Computed values

When a (101) slab of Ir₂Co (I4/mmm) (10.3 Å film) is calculated with PBEsol, the surface energy γ is 3.06 J m-2.
We ran r2SCAN+SOC on the (110) surface of Ca3Pd2Ag (P4/mmm) (5.0 Å film) and found that its surface energy γ is 0.68 J m-2.
We ran vdW-DF3-opt2 on a (010) slab of ordered Cd₀.₅Hg₀.₅S (Pmc2₁) (21.5 Å film) (remark: doubtful: it includes the strain energy of another functional's geometry) and found that its surface energy γ is 0.31 J m-2.
We ran LDA on a (112̄0) slab of ZnSnSbBi (R3m) (6.8 Å film) (remark: doubtful: it includes the strain energy of another functional's geometry) and found that its surface energy γ is 0.52 J m-2.
We ran r2SCAN+D3(BJ) on a (010) slab of ordered Mg₀.₂Zn₀.₈O (Immm) (6.4 Å film) and found that its surface energy γ is 1.15 J m-2.
We ran LDA on a (0001) slab of AlP₃ (R3̄m) (9.1 Å film) (remark: doubtful: it includes the strain energy of another functional's geometry) and found that its surface energy γ is 0.58 J m-2.
When a (101̄0) slab of Ta₂MoN₃ (P6̄2m) (13.4 Å film) is calculated with r2SCAN+SOC, the surface energy γ is 2.87 J m-2.
We ran vdW-DF2 on a (110) slab of ordered IrIn₀.₂Ga₀.₈ (P4/mmm) (8.5 Å film) (remark: doubtful: it includes the strain energy of another functional's geometry) and found that its surface energy γ is 0.57 J m-2.
When a (101̄1) slab of BaMg₂P₂O₈ (P3̄) (8.0 Å film) is calculated with PBEsol, the surface energy γ is 0.41 J m-2.
We ran r2SCAN on a (112̄0) slab of Ta₂BP (P6₃/mmc) (6.6 Å film) and found that its surface energy γ is 3.22 J m-2.
When a (112̄0) slab of ordered InP₀.₇₅Sb₀.₂₅ (R3m) (10.7 Å film) is calculated with PET-OMat-S (machine-learned potential), the surface energy γ is 0.43 J m-2.
We ran PBEsol on the (100) surface of Mn3Al2B2 (Cmmm) (5.7 Å film) (remark: doubtful: the cells may differ in a second way, such as a distortion that only some of them made, so their differences needn't come from the stated change) and found that its surface energy γ is 3.01 J m-2.
We ran PBEsol on the (001) surface of BaCaSn (Pnma) (9.6 Å film) and found that its surface energy γ is 0.60 J m-2.
We ran r2SCAN+rVV10 on a (112̄0) slab of LiCrSe₂ (R3̄m) (11.0 Å film) and found that its surface energy γ is 1.02 J m-2.
When the (010) surface of Ta2SnO6 (C2/m) (5.8 Å film) is calculated with MACE-MPA-0 (machine-learned potential), the surface energy γ is 0.70 J m-2.
When a (110) slab of Rh₄PdAl₅ (P4/mmm) (6.3 Å film) is calculated with PBEsol, the surface energy γ is 2.01 J m-2.
When a (001) slab of Ca₃VN₃ (Cmcm) (7.5 Å film) is calculated with HSE06, the surface energy γ is 0.96 J m-2.
We ran PET-OMat-S (machine-learned potential) on a (101) slab of Zr₂Ni₂Au (P4/mbm) (10.4 Å film) and found that its surface energy γ is 1.78 J m-2.
When the (001) surface of Te (Pm-3m) (13.0 Å film) is calculated with r2SCAN, the surface energy γ is 0.17 J m-2.
We ran PBEsol on a (110) slab of Pt₃Zn₂ (P4/mmm) (4.0 Å film) and found that its surface energy γ is 1.96 J m-2.
When a (010) slab of Cd₃Zn₂SeTe₄ (Imm2) (4.4 Å film) is calculated with r2SCAN, the surface energy γ is 0.25 J m-2.
When a (100) slab of gersdorffite-Pca21 (NiAsS) (8.4 Å film) is calculated with HSE06 (remark: doubtful: it includes the strain energy of another functional's geometry), the surface energy γ is 0.32 J m-2.
We ran HISS+SOC on a (110) slab of La₃Zn₂Al (P4/mmm) (10.4 Å film) (remark: doubtful: it includes the strain energy of another functional's geometry) and found that its surface energy γ is 0.82 J m-2.
We ran PBEsol on the (010) surface of RuRhPtAl3 (Amm2) (4.2 Å film) and found that its surface energy γ is 2.29 J m-2.